First-principles data

Calculations on a surface Si atom (bonded to H and 2 Si, and to Sn of the adsorbate; 1.6 Å below the adsorbate-free surface's top heavy atom) beside reacted SnCl4 (split into Cl3Sn (on Si) and Cl (on Si)) on dimerized Si(100) (2×1) fully covered by OH/H pairs, one per dimer, with the OH groups in line along one side of the row (adsorbed at an areal density of 0.85/nm²) with PBEsol ΔSCF on r²SCAN+rVV10 geometries (remark: its lab check passed, but had no case like this; the surface is metastable, as it has a lower form; other products may be lower) yield a Si 2p3/2 core ionization energy (relative to the vacuum level of the surface with no adsorbate, calibrated using one experimental peak) of 104.26 eV and a Si 2p3/2 core-level shift with respect to the substrate line of 0.55 eV.
With HSE06 on r²SCAN+rVV10 geometries, we obtain for GdScO3 perovskite (film orientation (110), biaxial strain +2%, space group Pnma (No. 62)) (remark: not checked against measurements; 4f levels left out) a computed band gap of 6.42 eV.
With HISS, we obtain for interstitial H near the interface of pseudomorphic Si on Si0.75Ge0.25(001) (bonded to 2 Si (charge +1) or 1 Si (charge -1), 4.1 Å into Si from interface 1) (remark: one site in one model; shallow levels aren't counted) an equilibrium trap charge state with the Fermi level at Ev of Si0.75Ge0.25 of 1 e and a stable charge state at the CBM of Si0.75Ge0.25 of -1 e.
Calculations on the nitrogen-silicon pair (N_O–Si_Hf) in hafnium zirconate [Pc, monoclinic] (polar orthorhombic phase, alternating Hf and Zr (001) planes, -1 charge state, 4-fold coordinated O site, C1 symmetry) with RPBE at r²SCAN's lattice yield an interatomic distance d_Si–O from the defect Si, averaged over 2 adjacent O atoms of 1.651 Å and a d(N–Si) at the defect of 1.682 Å.
Calculations on the germanium-silicon pair (Ge_Zr–Si_Zr) in m-zirconium(IV) oxide (charge +1, spin 1/2, about C1 symmetry, nucleus: Zr with 7 O at 2.00 to 2.44 Å, 2.12 Å from the atom with the most spin) with DD-PBE0 on HSE06 geometries (remark: the isotropic part lacks core polarization) yield a ⁹¹Zr anisotropic hyperfine coupling constant b (A∥ = a + 2b) of 0.71 MHz.
Calculations on a C atom (in CH3Al; bonded to 3 H and Al) of the adsorbed product of the step AlMe2* → AlMe* + Me* (earlier: AlMe3 monomer dissociates at its bond to Me) on bare Al(111) (coverage 0.91 per nm²) with RPBE ΔSCF on r²SCAN+rVV10 geometries (remark: not checked against measurements; the product may have lower forms) yield a ΔBE(C 1s) vs. C bonded to 3 H and Al in AlMe3(g) (adsorbate-free surface work function added) of -1.73 eV.
With rev-vdW-DF2, we obtain for the reaction Ir(CH2CHCH)* → Ir* + CH2CHCH* on Al/Ir-terminated IrAl(110) precovered with 5.9 Al(CH3) per nm² (1.02 nm² cell) (remark: this method puts whole depositions too far uphill; the layer rearranges into a higher form than its reference, and a lower one may exist; an adsorbed state may be short-lived) a reaction energy E_rxn, non-interacting separate adsorbates of 0.95 eV.
Calculations on an O atom (bonded to 3 Ga; 3.10 Å from the defect) at interstitial H (charge -1; as H on metal; nearest metals In at 1.8 Å, Ga at 2.3 Å, Ga at 2.5 Å, In at 3.0 Å and In at 3.1 Å) in amorphous In-Ga oxide (In:Ga = 1:2) with HSE06 on r²SCAN geometries (remark: such values missed their lab check; a learned potential made the glass; usually not the lowest form at this charge) yield a ¹⁷O quadrupolar coupling constant C_Q of 4.50 MHz.
Calculations on an ordered monolayer of the alcohol C10H5F17O (R-OH → RO* + ½ H2, R = 1H,1H,2H,2H-perfluorodecyl) on clean TiN(100) surface (2.8 molecules/nm², 1 per cell) with rev-vdW-DF2 (remark: not checked against measurements) yield a ΔE_rxn per molecule (vs uncoated surface + gas, negative if favourable) of -1.85 eV, an energy change per unit area on reaction of the gas with the uncoated surface (negative if energy is released) of -5.2 eV/nm² and a substrate work function before coating of 3.20 eV.
Calculations on a bilayer of H-WSTe (S-W-Te from the bottom) in AbA AcA stacking (registry given bottom first, anions in caps) with HSE06-D3(BJ) on r²SCAN+rVV10 geometries (remark: not checked against measurements; sensitive to the layer spacing, which this method didn't relax) yield a relative energy with respect to AbA BaB stacking of 150.64 meV per unit cell.
With r²SCAN+rVV10//rev-vdW-DF2, we obtain for the reaction Al(CH3)3* → Al(CH3)2* + CH3* on Al-terminated RuAl(100) precovered with 1.9 PF3 per nm² (A = 1.07 nm²) (remark: the same calculation in rev-vdW-DF2 missed its lab check on clean surfaces' barriers; an adsorbed state may be short-lived) an activation energy from the adsorbed reactant of 0.87 eV.
With DFT (r2SCAN), we obtain for a rhodium substitutional on titanium in rutile (titanium(IV) oxide) (net spin moment of 2 μB for the +1 charge state and 1 μB for the 0, metastable (not ground-state) structure at +1 and 0) (remark: depends on the cell's size; the host also self-traps holes; such barriers missed their lab check, and real ones can be far lower) a classical thermal barrier for hole capture from the 1D configuration-coordinate model, starting charge state 0 of 0.01 eV and a Marcus-theory energy barrier to hole capture, initial charge 0 of 0.01 eV.
With r²SCAN on HSE06 geometries, we obtain for Ge on In's site next to Zn on In's site in bixbyite In2O3 [Ia-3] (charge +1, spin 1/2, on the In site with 6 O at a mean 2.18 Å and the In site with 6 O at a mean 2.19 Å, about C1 symmetry, nucleus: In with 6 O at 2.11 to 2.27 Å, 2.27 Å from the atom with the most spin) (remark: a lower, rearranged state exists; the isotropic part lacks core polarization) an isotropic hyperfine coupling constant a_iso for ¹¹⁵In of -89.4 MHz and an anisotropic ¹¹⁵In hyperfine interaction constant b (A∥ = a + 2b) of -0.95 MHz.
Calculations on an O atom (bonded to 3 Ga at 1.82 to 1.92 Å) in amorphous InGaO_x (In/Ga = 1/5) (pristine, quenched model 6) with LAK on r²SCAN geometries (remark: such values missed their lab check; a learned potential made the glass) yield a ¹⁷O quadrupolar coupling constant C_Q of 3.75 MHz.
With harmonic transition-state theory on rev-vdW-DF2, we obtain for the dissociation of adsorbed Al(CH3)3 to adsorbed Al(CH3)2 and CH3 on the Mo(110) surface with N(CH3)2 preadsorbed at a coverage of 4.5 nm⁻² (A = 1.12 nm²) (remark: this method missed its lab check on clean surfaces' barriers; the layer rearranges into a higher form than its reference, and a lower one may exist; the barrier may be far too high, as the top wasn't joined to the reactant; no saddle, as the path falls straight to the products; may be too fast, as any rise to the separated fragments isn't counted) a log₁₀ of the forward rate constant kf (s⁻¹) at 200 °C of -3.7, a log₁₀ of the forward rate constant kf (s⁻¹) at 300 °C of -1.6, a log₁₀ of the forward rate constant kf (s⁻¹) at 400 °C of -0.1 and a log10 of the probability of reaction per impinging gas molecule at 300 °C, provided the layer does not block it of -14.5.
With RPBE//r²SCAN+rVV10, we obtain for the reaction Ga(CH3)3(g) → Ga(CH3)2* + CH3* (dissociative adsorption; Ga(CH3)2 goes to the N atom and CH3 to the Ga atom) at two top atoms that face each other across a trough (bare Ga and bare N) on bare GaN(10-10) surface (surface supercell of 1.32 nm²) (remark: not checked against measurements) a binding energy before reaction (negative if bound) of -0.15 eV and a ΔE_rxn from the separated reactants to the product of -0.66 eV.
With harmonic transition-state theory on RPBE//rev-vdW-DF2, we obtain for the dissociation of adsorbed HCOOH into adsorbed CHOH and O on PF3-precovered Ru(0001) (2.9 PF3 per nm²) (A = 1.02 nm²) (remark: any barrier to entering the layer is left out) a log10 of the probability of reaction per impinging gas molecule at 300 °C, provided the layer does not block it of -12.5.
Calculations on the band of the N-H stretch of hydrogen-bonded NH bonded to two Si (the higher in wavenumber of 2 such; one mode per cell) at the reacting site after the step N-H* + SiHCl3 → N-SiHCl2* + HCl on NH2/NH-terminated β-Si3N4(0001) (6.0 NH2 nm⁻², 6.0 NH nm⁻²) (simulation cell of 1.5 nm²) with rev-vdW-DF2 (remark: the product may have lower forms) yield a mean internuclear distance r of the bonds taking part in the stretch of 1.037 Å.
With RPBE on rescaled rev-vdW-DF2 geometries, we obtain for penetration of atomic nitrogen into the scandium-terminated (010) surface of ScSi (axes c < a < b, the most weakly bound atom of an adsorbed layer of 10.3 N atoms/nm² (6 per cell), with the others left on the surface, from its most stable site up to 2.15 Å deep to that 2.15 to 4.3 Å deep) (remark: not checked against measurements) an overall electronic energy barrier (w/o ZPVE) of 1.29 eV.
Calculations on an unsupported 1.29-nm-thick nanosheet with (001) faces, made of diplatinum silicide [I4/mmm, tetragonal] (9-layer slab, Si-terminated on both sides) with DFT (r2SCAN) yield a relaxed interlayer distance between layers 1 and 2 from the top of 1.394 Å, a relaxed interlayer distance between layers 2 and 3 from the top of 1.522 Å and a relaxed interlayer distance between layers 3 and 4 from the top of 1.507 Å.
With HSE06 on r²SCAN+rVV10 geometries, we obtain for m-phase HfO2 (P21/c) containing aluminum at 9.38% and vanadium at 9.38% of all cations (σ = 0, single SQS configuration, Hf26Al3V3O64) (remark: not checked against measurements) a computed band gap (counting any defect levels) of 3.40 eV.
With DFT (r2SCAN), we obtain for an O atom (bonded to 2 In and 1 Ga; 3.21 Å from the defect) at interstitial H (charge -1; as a hydroxyl; nearest metals In at 2.6 Å, Ga at 2.7 Å, In at 2.8 Å, Ga at 2.8 Å and In at 2.8 Å) in amorphous In-Ga-Zn-O (In:Ga:Zn = 2:2:1) (remark: not checked against measurements; a learned potential made the glass; metals trap two of the electrons, and in HSE06 such forms are almost never as stable as charge +1; includes a lasting rearrangement of the glass; without the cell's charged background, about 0.2 eV higher per unit of positive charge; with the core hole its sign may differ) an initial-state O 1s core-level shift (CLS) from the mean O binding energy in the defect-free film of 0.05 eV and an O 1s binding energy shift in the initial-state approximation, relative to the same atom without the defect of 0.21 eV.
Calculations on interstitial nickel in magnesium zinc selenide (MgZn3Se4) [P-43m, cubic] (ordered phase of the alloy, optimal growth conditions for incorporation, Ni chemical potential 0 eV relative to its elemental reference) with r²SCAN with HSE06 band edges (remark: a lower state may be missing; an unsure finite-size correction; not checked against measurements) yield a ΔEf(q = +3) with the Fermi energy at the VBM of 0.58 eV.
Calculations on a surface Hf atom (bonded to 6 O, and to O of the adsorbate; 1.1 Å below the adsorbate-free surface's top heavy atom) beside adsorbed atomic O on hydroxylated monoclinic HfO2(001), with 7.6 bridging OH per nm² (coverage 0.95 per nm²) with r²SCAN ΔSCF on r²SCAN+rVV10 geometries (remark: its lab check passed, but had no case like this; less sure for a transition metal in a compound) yield a Hf 4f7/2 core-level shift with respect to the substrate line of 0.12 eV, a Hf 4f7/2 BE shift from the substrate line (initial-state part only) of -0.16 eV and a Hf 4f7/2 final-state shift vs. the substrate line of 0.28 eV.
Calculations on RuCp2 adsorbed on bare α-Al2O3(1-102) (undissociated, 0.82 molecules/nm²) with HSE06-D3//r²SCAN+rVV10 (remark: not checked against measurements) yield an Ead (negative values indicate attraction to the surface) of -0.98 eV.
Calculations on Cl diffusion along the coincidence interface of Cu(001) with TiN(001) (13:9 lattice match, 33.7° rotation, strains of 1.5% and 1.5% in TiN) with DFT-PBEsol (remark: the same calculation in r2SCAN missed its lab check; an idealized interface) yield an E_seg relative to the most stable bulk Cu site (negative = bound) of -1.69 eV.
Calculations on an ordered monolayer of the thiol C11H25NS (R-SH → RS* + H*, R = 11-aminoundecyl, H* on a surface anion) on clean AlN(10-10) surface with r²SCAN+rVV10 on rev-vdW-DF2 geometries (remark: not checked against measurements; a small difference, which magnifies errors) yield a reaction energy per additional molecule as coverage goes from 2.59 to 3.24 nm⁻² (negative if favourable) of -4.0 eV and a reaction energy per additional molecule as coverage goes from 3.24 to 4.32 nm⁻² (negative if favourable) of -4.2 eV.
With ωB97M-V/SMD//B3LYP-D4, we obtain for the aqueous cleavage of the Hf-N bond of HfF3-NHHf(OH)3 (a cluster model of the oxidised surface of a nitride of Hf) by HF (3 further explicit waters, etchant at 1 mol/L, a path on which the metal first binds the new group) (remark: this method missed its lab check; the change with temperature is unreliable; the metal has fewer neighbors than in many solids, so may react far more easily than its film; the metal may hold too few waters; ωB97M-V's barriers on metals are below measured ones; forms with a further bridge, which can be much lower, were left out) a ΔG‡(80 °C, largest rise from reactants or any earlier minimum) of 70.2 kJ/mol and a log10 of the reaction rate per bond in 1/s from the Eyring equation at 80 °C with 1 M etchant of 2.5.
Calculations on an H atom (neighbours Zn at 1.65 Å (which has 3 O), Zn at 1.69 Å (3 O); nearest O at 2.43 and 2.76 Å) at an O vacancy holding one H (charge -1; as H on metal; the missing O was bonded to 2 In and 2 Zn; nearest metals In at 2.0 Å, Zn at 2.0 Å, In at 2.1 Å, Zn at 2.3 Å and Ga at 3.4 Å) in amorphous In-Ga-Zn-O (In:Ga:Zn = 2:1:2) with DFT (r2SCAN) (remark: such values missed their lab check, which had only other elements; a learned potential made the glass; it may ionize in a larger cell; metals trap two of the electrons, and in HSE06 such forms are almost never as stable as charge +1) yield a ²H C_Q of 0.072 MHz and a η (EFG) of 0.24.
Calculations on an Al atom on the Si site of a Si dangling bond backed by three N, near the interface of Si3N4 on the polar faces of GaN (a-Si3N4/GaN(000-1) N-face, interface 2, 1.0 Å into the a-Si3N4) with hybrid DFT (HSE06) (remark: one site in one model; shallow levels aren't counted) yield a charge state stable throughout the band gap of GaN of 0.00 e.
Calculations on a substitutional molybdenum atom in diamond (carbon) (charge +1, spin 1/2, about C2v symmetry, nucleus: C with 4 C at 1.52 to 1.55 Å, 3.91 Å from the atom with the most spin, mean of 4 alike) with hybrid DFT (HSE06) yield a ¹³C Fermi contact term a of 2.16 MHz, a b(¹³C) (where A∥ = a + 2b) of 0.58 MHz, a spin density integrated over the atom's Voronoi cell of 0.003 electrons and a p-orbital spin population in the atom's PAW sphere of 0.001 electrons.
With rev-vdW-DF2 with HSE06 band edges, we obtain for interstitial nickel in indium monoantimonide (each chemical potential set to the energy per atom of the pure element) (remark: an unsure finite-size correction; a lower state may be missing; not checked against measurements) a defect formation energy with EF halfway between the VBM and CBM of 1.31 eV and a ground-state defect charge for EF − EV = Eg/2 of 1 e.